DFT results

* Rh$_2$CuGe (P4/mmm): r2SCAN meta-GGA Ge 4p electron count per atom (filled states) 2.7, centroid of the occupied Ge 4p PDOS (E$_F$ = 0) -4.93 eV
* C$_{15}$H$_{19}$AuClN$_3$O (P2$_1$): r²SCAN+rVV10 N 2p electron count per atom (filled states) 3.1, N 2p-band center vs. VBM (occupied states) -5.25 eV, H 1s electron count per atom (filled states) 0.7, H 1s-band center vs. VBM (occupied states) -5.19 eV, Au 5d electron count per atom (filled states) 9.5, Au 5d-band center vs. VBM (occupied states) -1.88 eV
* Ra$_3$Ti$_3$O$_8$ (P$\bar{1}$): r²SCAN+U Ti 3d electron count per atom (filled states) 2.1, Ti 3d-band center vs. VBM (occupied states) -4.64 eV, O 2p electron count per atom (filled states) 5.1, O 2p-band center vs. VBM (occupied states) -4.61 eV
* C$_{12}$H$_{17}$NO$_5$S (P$\bar{1}$): r²SCAN+rVV10 C 2p electron count per atom (filled states) 2.8, C 2p-band center vs. VBM (occupied states) -4.53 eV, H 1s electron count per atom (filled states) 0.7, H 1s-band center vs. VBM (occupied states) -5.15 eV, O 2p electron count per atom (filled states) 4.7, O 2p-band center vs. VBM (occupied states) -3.22 eV
* Y$_3$ScFe$_8$ (R3m): r2SCAN meta-GGA Y 4d electron count per atom (filled states) 2.4, centroid of the occupied Y 4d PDOS (E$_F$ = 0) -1.76 eV, Sc 3d electron count per atom (filled states) 1.9, centroid of the occupied Sc 3d PDOS (E$_F$ = 0) -1.31 eV, Fe 3d electron count per atom (filled states) 6.8, centroid of the occupied Fe 3d PDOS (E$_F$ = 0) -2.01 eV
* Ba2Ag5Ga5 (Amm2): r2SCAN meta-GGA Ga 4p electron count per atom (filled states) 2.6, centroid of the occupied Ga 4p PDOS (E$_F$ = 0) -3.11 eV
* In$_7$Sn$_2$ (P$\bar{3}$1m): r2SCAN meta-GGA In 5s electron count per atom (filled states) 1.3, centroid of the occupied In 5s PDOS (E$_F$ = 0) -4.45 eV, In 5p electron count per atom (filled states) 1.7, centroid of the occupied In 5p PDOS (E$_F$ = 0) -3.78 eV, Sn 5s electron count per atom (filled states) 1.6, centroid of the occupied Sn 5s PDOS (E$_F$ = 0) -6.47 eV
* Ag2Cu2Cl7 (P-1): r²SCAN+U+rVV10 Ag 4d electron count per atom (filled states) 9.7, Ag 4d-band center vs. VBM (occupied states) -2.67 eV, Cu 3d electron count per atom (filled states) 9.4, Cu 3d-band center vs. VBM (occupied states) -3.68 eV, Cl 3p electron count per atom (filled states) 5.5, Cl 3p-band center vs. VBM (occupied states) -2.73 eV
* EuPdSn (Pnma): r2SCAN meta-GGA Eu 5d electron count per atom (filled states) 1.7, centroid of the occupied Eu 5d PDOS (E$_F$ = 0) -2.74 eV, Eu 4f electron count per atom (filled states) 6.8, centroid of the occupied Eu 4f PDOS (E$_F$ = 0) -0.37 eV, Pd 4d electron count per atom (filled states) 9.3, centroid of the occupied Pd 4d PDOS (E$_F$ = 0) -3.19 eV
* Pt$_2$BiTe (P$\bar{3}$m1): r²SCAN+rVV10 Te 5s electron count per atom (filled states) 1.9, centroid of the occupied Te 5s PDOS (E$_F$ = 0) -11.64 eV, Te 5p electron count per atom (filled states) 4.1, centroid of the occupied Te 5p PDOS (E$_F$ = 0) -3.36 eV
* LaRhPO (P4/nmm): r2SCAN meta-GGA P 3p electron count per atom (filled states) 3.5, centroid of the occupied P 3p PDOS (E$_F$ = 0) -4.56 eV, O 2p electron count per atom (filled states) 4.7, centroid of the occupied O 2p PDOS (E$_F$ = 0) -4.23 eV
* ZnGa$_4$Al$_4$ (I4/mmm): r2SCAN meta-GGA Zn 3d electron count per atom (filled states) 9.9, centroid of the occupied Zn 3d PDOS (E$_F$ = 0) -7.95 eV, Ga 4s electron count per atom (filled states) 1.2, centroid of the occupied Ga 4s PDOS (E$_F$ = 0) -5.54 eV, Ga 4p electron count per atom (filled states) 2.0, centroid of the occupied Ga 4p PDOS (E$_F$ = 0) -4.51 eV
* Na2SnSe3 (C2/m): r²SCAN+rVV10 Sn 5s electron count per atom (filled states) 1.2, Sn 5s-band center vs. VBM (occupied states) -7.21 eV, Sn 5p electron count per atom (filled states) 2.0, Se 4p electron count per atom (filled states) 4.8, Se 4p-band center vs. VBM (occupied states) -1.53 eV
* YRhIrGa$_2$ (I$\bar{4}$m2): r2SCAN meta-GGA Ga 4s electron count per atom (filled states) 1.1, centroid of the occupied Ga 4s PDOS (E$_F$ = 0) -7.24 eV, Ga 4p electron count per atom (filled states) 2.3, centroid of the occupied Ga 4p PDOS (E$_F$ = 0) -3.18 eV
* YCo$_3$Si$_7$ (R$\bar{3}$c): r2SCAN meta-GGA Y 4d electron count per atom (filled states) 2.4, centroid of the occupied Y 4d PDOS (E$_F$ = 0) -4.10 eV, Co 3d electron count per atom (filled states) 8.0, centroid of the occupied Co 3d PDOS (E$_F$ = 0) -2.69 eV, Si 3p electron count per atom (filled states) 2.7, centroid of the occupied Si 3p PDOS (E$_F$ = 0) -5.16 eV
* ScMn$_2$Al$_4$ (I4/mmm): r2SCAN meta-GGA Sc 3d electron count per atom (filled states) 2.0, centroid of the occupied Sc 3d PDOS (E$_F$ = 0) -1.82 eV, Mn 3d electron count per atom (filled states) 5.8, centroid of the occupied Mn 3d PDOS (E$_F$ = 0) -2.21 eV, Al 3p electron count per atom (filled states) 2.4, centroid of the occupied Al 3p PDOS (E$_F$ = 0) -3.38 eV